Calculated properties

Ti3Si4C7 (space group R3m), under biaxial strain of +2.4% in the (0001) plane, other dimensions fixed
functional: r2SCAN meta-GGA
hole eff. mass (directional harmonic avg.): 0.718 mₑ
strain energy: 18.81 meV per atom
average of the two in-plane principal stresses (tension taken as positive): 10.52 GPa

K2AgCoCl6 (space group P-3m1)
functional: r2SCAN meta-GGA
remark: doubtful
hole eff. mass (directional harmonic avg.): 3.038 mₑ

A-type Gd2O3, +0.8% (11-20) biaxial strain
functional: DFT (PBEsol)
hole eff. mass (directional harmonic avg.): 1.013 mₑ
maximum local spin moment: 6.778 μB
strain energy: 0.876 meV per atom
average of the two in-plane principal stresses (tension taken as positive): 1.465 GPa

beta-O (space group R-3m)
functional: rVV10
remark: doubtful
hole eff. mass (directional harmonic avg.): 4.078 mₑ

C18H4F4N4S4 (space group P-1), 1 GPa
functional: r2SCAN+D3(BJ)
hole eff. mass (directional harmonic avg.): 1.512 mₑ

NiTiO3 (space group R32), -1.5% (0001) biaxial strain
functional: DFT (PBEsol)
remark: not the ground state; doubtful: the gap is so narrow that the bands may be inverted
hole eff. mass (directional harmonic avg.): 3.676 mₑ

GaTaO4 (space group P1)
functional: DFT (PBEsol)
remark: doubtful
hole eff. mass (directional harmonic avg.): 3.221 mₑ

BaSbO3 (space group C2/m), +0.75% uniaxial strain parallel to [001]
functional: r2SCAN meta-GGA
remark: doubtful
hole eff. mass (directional harmonic avg.): 0.610 mₑ

MgAl2SiO6 (space group P-3m1)
functional: r2SCAN+D3(BJ)
hole eff. mass (directional harmonic avg.): 1.296 mₑ
optical transition energy (median): 12.96 eV

MgIn2SiO6 (space group R-3)
functional: optB88-vdW
hole eff. mass (directional harmonic avg.): 2.055 mₑ

Sc2BiSbS6 (space group Cm), with the lattice vectors of Sc2BiSbSe6
functional: r2SCAN+D3(BJ)
hole eff. mass (directional harmonic avg.): 0.800 mₑ

Tl4AsP3S8Se8 (space group C2), with the lattice vectors of In4AsP3S8Se8
functional: DFT (PBEsol)
hole eff. mass (directional harmonic avg.): 0.518 mₑ

Ga4GeO4 (space group Cmc21)
functional: r2SCAN meta-GGA
hole eff. mass (directional harmonic avg.): 2.487 mₑ

Li2MgSnTe4 (space group I-4)
functional: DFT (PBEsol)
hole eff. mass (directional harmonic avg.): 0.390 mₑ
polycrystalline shear modulus in the Voigt-Reuss-Hill approximation: 8.83 GPa
polycrystalline Young's modulus (Hill): 23.72 GPa
elastic stiffness constant C11: 31.40 GPa
elastic stiffness constant C12: 20.06 GPa

BaSrCu2S2F2 (space group P4mm)
functional: DFT-LDA
remark: doubtful
hole eff. mass (directional harmonic avg.): 0.806 mₑ

C8H8Br4 (space group P21/c), 0.5 GPa
functional: r2SCAN+SOC
hole eff. mass (directional harmonic avg.): 1.423 mₑ

BiNbO4 (space group Cmc21)
functional: r2SCAN+rVV10
hole eff. mass (directional harmonic avg.): 1.532 mₑ

C20H17ClN2O4 (space group P1)
functional: r2SCAN+D3(BJ)
remark: doubtful
hole eff. mass (directional harmonic avg.): 6.459 mₑ

BaCu2TiS4 (space group I222), 1.5 GPa
functional: DFT-LDA
hole eff. mass (directional harmonic avg.): 0.432 mₑ

C4H10Se (space group P1), +1.5% (010) biaxial strain
functional: r2SCAN+D3(BJ)
hole eff. mass (directional harmonic avg.): 4.165 mₑ

C3S8 (space group P-1)
functional: r2SCAN+rVV10
hole eff. mass (directional harmonic avg.): 1.363 mₑ

orthoenstatite-type MgGeO3, -0.75% (001) biaxial strain
functional: DFT-LDA
hole eff. mass (directional harmonic avg.): 5.984 mₑ

SbAsSe4 (space group P-1)
functional: rev-vdW-DF2
remark: doubtful: this method may have relaxed the cell to another structure than the given one
hole eff. mass (directional harmonic avg.): 0.269 mₑ

Na2PbBr4 (space group C2/m)
functional: r2SCAN meta-GGA
hole eff. mass (directional harmonic avg.): 0.759 mₑ

MgSc2SnN4 (space group Pmm2)
functional: DFT (PBEsol)
hole eff. mass (directional harmonic avg.): 0.283 mₑ
polycrystalline shear modulus in the Voigt-Reuss-Hill approximation: 66.70 GPa
polycrystalline Young's modulus (Hill): 174.6 GPa
ν_VRH: 0.309
longitudinal wave speed c_L in a polycrystal: 7.274 km s⁻¹

Sr2NiWO6 (space group I4/m)
functional: vdW-DF-cx
remark: doubtful
hole eff. mass (directional harmonic avg.): 0.752 mₑ

PbTaNbV2O11 (space group R3m), -1% biaxial strain in the (0001) plane
functional: r2SCAN meta-GGA
remark: doubtful
hole eff. mass (directional harmonic avg.): 1.988 mₑ

Cd2Sc3AlO8 (space group R-3m), with the lattice vectors of Zn2Sc3AlO8
functional: r2SCAN meta-GGA
hole eff. mass (directional harmonic avg.): 0.949 mₑ

Na2InBiI6 (space group R3), -0.5% (0001) biaxial strain
functional: DFT-LDA
hole eff. mass (directional harmonic avg.): 0.489 mₑ

C18H12N4 (space group P-1), 1 GPa
functional: HISS
remark: doubtful
hole eff. mass (directional harmonic avg.): 0.685 mₑ

Cs2MgCdAg2S4 (space group C222)
functional: mBJ
remark: doubtful
hole eff. mass (directional harmonic avg.): 1.336 mₑ

zinc blende MgSe, shear strain of +1.12% between the [001] and [110] directions
functional: r2SCAN meta-GGA
hole eff. mass (directional harmonic avg.): 0.571 mₑ
strain energy: 0.269 meV per atom
τ_shear: 0.292 GPa